Calculated properties

* free-standing (0001) film of 4 cation layers cut from hexagonal (P-3m1) La2O3, orientation referred to a 3.9 Å × 3.9 Å × 6.1 Å cell, 2×2 periodic cell, after adsorption of 3 H2O per 53 Å² on each face: r²SCAN+rVV10 (remark: not checked against measurements; the film left that phase as it relaxed, and what it became depends on the search; the phase may yet survive in DFT) excess stress per face along the cell's 7.86 Å edge (positive if tensile) 0.09 N/m, excess stress per face perpendicular to the cell's 7.86 Å edge (positive if tensile) 0.09 N/m, magnitude of the shear excess stress per face along the cell's 7.86 Å edge 0.00 N/m